magnesium grain-boundary diffusion along the CSL Σ5 (210)[001] symmetric tilt boundary in face-centred cubic rhodium was studied in PBEsol (remark: the same calculation in r2SCAN missed its lab check), where its segregation energy from its most stable site in bulk Rh (negative if bound) equals -0.53 eV.